crystal & space group & case & method & electronic density of states near the Fermi level (within about 0.4 eV) [states/eV per atom] \\
\hline
Mg2Pd & P6222, hexagonal & at the lattice parameters of Mg2Ni & LDA & 0.346 \\